OFR2 predicts that SnCSi (Imm2) (remark: doubtful: it includes the strain energy of another functional's geometry) has a formation energy of 0.54 eV per atom. DFT-PBEsol predicts that Ag2CuNbTe4 (P-42m) has a formation energy of -0.22 eV per atom. TM predicts that ZnCd5Se2Te4 (P3m1) (remark: doubtful: the cell isn't fully relaxed) has a formation energy of -0.38 eV per atom. DFT (r2SCAN) gives In3AlSbP3 (Pm) a formation energy of -0.34 eV per atom. PET-MAD-S 1.6 (machine-learned potential) gives TlInSeBr6 (I-4) a formation energy of -0.64 eV per atom. hybrid DFT (HSE06) predicts that HfZrGeP (R3m) (remark: doubtful: it includes the strain energy of another functional's geometry) has a formation energy of -1.02 eV per atom. DFT (LDA) predicts that ScZn3AlO6 (R3m) (remark: doubtful: it includes the strain energy of another functional's geometry) has a formation energy of -2.61 eV per atom. DFT-PBEsol gives MgHg2Se2Te (Imm2) a formation energy of -0.45 eV per atom. r2SCAN+rVV10 predicts that Be4Se3O (P-43m) has a formation energy of -1.18 eV per atom. DFT (r2SCAN) predicts that WCo2Ni (I4/mmm) has a formation energy of 0.10 eV per atom. PET-OMat-S (machine-learned potential) gives Hf4GaGeC2 (P-6m2) a formation energy of -0.82 eV per atom. DFT-PBEsol gives TaB4 (P63/mmc) a formation energy of -0.26 eV per atom. SevenNet-l3i5 (machine-learned potential) predicts that LaScPt2Ge2 (P-3m1) has a formation energy of -1.09 eV per atom. DFT-PBEsol gives HfIn2Al (I-4m2) a formation energy of -0.18 eV per atom. SCAN+rVV10 gives CuNbF6 (Fm-3m) a formation energy of -2.80 eV per atom. PET-OMat-S (machine-learned potential) predicts that Sr2ZnCd3Ge2Si2 (C2) has a formation energy of -0.27 eV per atom. DFT (LDA) gives KZrPO5 (C2/c) (remark: doubtful: it includes the strain energy of another functional's geometry) a formation energy of -3.07 eV per atom. GAM predicts that Ba2LaRuO6 (R-3) (remark: not the ground state) has a formation energy of -2.07 eV per atom. r2SCAN+rVV10 gives BaCaCuIn (R3m) a formation energy of -0.21 eV per atom. r2SCAN+D3(BJ) gives InAlCl6 (C2) a formation energy of -1.64 eV per atom. DFT (LDA) gives Ru2Si3 (P-3m1) a formation energy of -0.43 eV per atom. When NaNO3 (R-3c) is measured, the formation enthalpy is -468 kJ/mol, or -0.97 eV/atom (298 K). MACE-MPA-0+D3(BJ) (machine-learned potential) predicts that nitratine (NaNO3) (R-3c) has a formation energy of -1.18 eV per atom. r2SCAN+rVV10 gives Sc2CuGa3 (P3m1) a formation energy of -0.65 eV per atom. TM gives LaIrAs2 (R-3m) a formation energy of -0.97 eV per atom. r2SCAN+D3(BJ) gives LuGaTe3 (Cmc21) a formation energy of -0.95 eV per atom. DFT (r2SCAN) predicts that YAuP2 (I-4m2) has a formation energy of -0.83 eV per atom. optB88-vdW gives Sc2In3N5 (Imm2) (remark: doubtful: it includes the strain energy of another functional's geometry) a formation energy of -0.75 eV per atom. r2SCAN+SOC gives CaZnAl (P-62m) a formation energy of -0.30 eV per atom. PET-MAD-S 1.6+D3(BJ) (machine-learned potential) predicts that SbAlF6 (R-3) has a formation energy of -3.10 eV per atom. PET-OMat-S (machine-learned potential) predicts that MgPb2Ge2S5 (R3m) has a formation energy of -0.55 eV per atom. DFT (r2SCAN) gives Cs2ThI2Br4 (C2/m) a formation energy of -2.09 eV per atom. PET-OMAD-S+D3(BJ) (machine-learned potential) gives B4P2AsSb (Amm2) a formation energy of -0.06 eV per atom.